First-principles data

Calculations on KNaTiF6 (space group P312) (+3% biaxial strain in the (10-10) plane) with G0W0+BSE yield a binding energy of the lowest direct exciton of 4.292 eV, an energy of the lowest bright exciton of 6.730 eV and a refractive index at 589 nm with excitons of 1.418.